First-principles data

1. trigonal AlIn2N2As in #156: PET-OMat-S (machine-learned potential) ΔH_f -0.17 eV/atom
2. tetragonal BiBa4Te2I in #139: LDA ΔH_f -1.65 eV/atom